compound & case & method & remark & smallest-magnitude principal value of the ²⁹Si hyperfine tensor [MHz] & ²⁹Si hyperfine parameter A_2 (principal values ordered by magnitude) [MHz] & largest-magnitude principal value of the ²⁹Si hyperfine tensor [MHz] \\
\hline
4H-SiC & S_C-Ti_Si pair, 4H polytype, charge 0, spin 1, on the quasi-cubic site of C and the quasi-cubic site of Si, about C3v symmetry, nucleus: Si with 4 C at 1.81 to 1.91 Å, 3.17 Å from the atom with the most spin, mean of 6 alike & HSE & the isotropic part lacks core polarization & -4.79 & -5.61 & -6.48 \\